1. Cd2SeTe (space group Cm): r2SCAN cell length a 30.33 Å, b lattice parameter 4.489 Å, unit-cell edge length c 7.770 Å
2. Mg2AuSn (space group P4/mmm): r2SCAN (remark: doubtful) electronic density of states near the Fermi level (within about 0.2 eV) 0.298 states/eV per atom
3. Ca2MgRh4As3 (space group P-4m2): r2SCAN cell length a 4.092 Å, unit-cell edge length c 10.65 Å
4. Pt3NiCuAl3 (space group R3), Li atom occupying a Ni lattice site, site fraction 1/4: PBEsol substitutional energy 0.1 eV
5. (110) NbPd2 surface (space group I4/mmm), slab thickness = 7.1 Å: SCAN+rVV10 electronic density of states near the Fermi level (within about 0.2 eV) 0.691 states/eV per atom
6. Ga3Se2S (space group P3m1), Te atom occupying a Se lattice site (site 4 of 4), site fraction 1/12: HSE06+D3(BJ) calculated maximum gap around the Fermi energy 1.835 eV, calculated HOMO-LUMO gap 1.835 eV
7. Rb3HCl2, (11-20) slab, film thickness ~9 Å, {110}-oriented with respect to the parent cubic axes, K in place of the outermost Rb: PBEsol valence band maximum below the vacuum level 3.9 eV
8. CdZn3S2Se2 (space group Amm2), As atom occupying a S lattice site (next to 2 Cd and 2 Zn), 25% As doping: DD-r2SCANH (remark: doubtful: the run may have ended in a false, metastable or unconverged electronic or spin state) calculated maximum gap around the Fermi energy 1.409 eV, total spin magnetic moment of the cell 0.037 μB, highest spin moment of any atom 0.011 μB
9. ScSb (space group P63/mmc), neutral Ar interstitial, 32-atom cell, Sb-rich: r2SCAN+SOC (remark: doubtful: it includes the strain energy of another functional's geometry) E_f 6.7 eV
10. RhAsTe, (001) film, about 12 Å thick, with Sb for the outermost As: HSE06 calculated smallest direct gap 0.682 eV
11. Rh2AlGa (space group P21): PBEsol ΔE_mix vs. P213 RhAl and P213 RhGa -0.790 meV atom⁻¹
12. CdHgZn2S4 (space group Pm), Ga substituting for Cd, 1 in 4: PET-OMat-S (machine-learned potential) substitutional energy 0.0 eV
13. Cu3Ge (space group P63/mmc): r2SCAN cell length a 5.237 Å, unit-cell edge length c 4.168 Å; vs measured: a = 4.169, c = 7.499 Å (D0_18, phase stable above 636 C)
14. TaTi2Fe3As3 (space group Amm2): PBEsol mean nearest-neighbour (NN) distance of tantalum for a coordination number of 15 2.853 Å
15. ZrO2 (space group P42/nmc), Mn substituting for Zr, 1 in 8: HSE06 (remark: doubtful: it includes the strain energy of another functional's geometry) substitutional energy 7.0 eV
16. RuCoRh (space group Pmm2): PBEsol magnetization M 0.4 μB per atom